At the MS2 level, Ag3Ba2YO6 (P4/mmm) shows an average DOS within approximately ±0.4 eV of the Fermi level of 0.109 states/eV per atom.
According to PBEsol, Al6Pt2Mo2Nb (Cm) has an average DOS within approximately ±0.4 eV of the Fermi level of 0.659 states/eV per atom.
According to r²SCAN, CoNi7Si2Ge2 (Pm) has an average DOS within approximately ±0.4 eV of the Fermi level of 0.438 states/eV per atom.
According to PBEsol, Mo5TaTi2 (I4/mmm) has an average DOS within approximately ±0.4 eV of the Fermi level of 1.018 states/eV per atom.
According to HSE06, InAlGa2Mn2 (Amm2) has an average DOS within approximately ±0.4 eV of the Fermi level of 0.323 states/eV per atom, a spin polarisation in the vicinity of the Fermi level of -7.06 % and a highest spin moment of any atom of 3.374 μ_B.
At the r²SCAN level, Mo10Si6C (P-31m) shows an average DOS within approximately ±0.4 eV of the Fermi level of 0.748 states/eV per atom.
At the optB88-vdW level, C12H16Cl2AuN4O2 (P-1) (remark: doubtful: the average over energy may be far from the value at the Fermi level itself, and can even change the other way) shows an average DOS within approximately ±0.4 eV of the Fermi level of 0.074 states/eV per atom.
According to PBEsol, VMo2Te4 (P-1) has an average DOS within approximately ±0.4 eV of the Fermi level of 0.672 states/eV per atom and a highest spin moment of any atom of 1.677 μ_B.
At the LDA level, Ba4Sn2Bi5 (P2/m) shows an average DOS within approximately ±0.4 eV of the Fermi level of 0.506 states/eV per atom.
At the PBEsol level, Mn2B (dimanganese boride) (Fddd) (+1.5% biaxial strain parallel to (100)) shows an average DOS within approximately ±0.4 eV of the Fermi level of 1.036 states/eV per atom, an elastic strain energy of 8.126 meV atom⁻¹ and a mean biaxial stress (tension positive) of 9.851 GPa.
According to SOGGA11, Pt7Mn (I4/mmm) has an average DOS within approximately ±0.4 eV of the Fermi level of 1.117 states/eV per atom and a highest spin moment of any atom of 3.836 μ_B.
According to r2SCAN+D3(BJ), SbTeSe4 (C2/c) (ε_biax = +1.5% in the (001) plane, all other strains zero) has an average DOS within approximately ±0.4 eV of the Fermi level of 0.370 states/eV per atom, an elastic strain energy of 3.789 meV atom⁻¹ and a mean biaxial stress (tension positive) of 1.510 GPa.
At the LAK level, SiSeS (P4/mbm) shows an average DOS within approximately ±0.4 eV of the Fermi level of 0.153 states/eV per atom.
At the mBEEF level, FePdPt2Ni4 (P-4m2) (at 12 GPa) shows an average DOS within approximately ±0.4 eV of the Fermi level of 0.767 states/eV per atom, a spin polarisation in the vicinity of the Fermi level of -57.29 % and a highest spin moment of any atom of 3.177 μ_B.
At the HSE06 level, HfY5N6 (C2/m) (under 10 GPa) shows an average DOS within approximately ±0.4 eV of the Fermi level of 0.103 states/eV per atom.
At the HSE12s level, CuSbAs (P2_13) (under 1 GPa) shows an average DOS within approximately ±0.4 eV of the Fermi level of 0.371 states/eV per atom.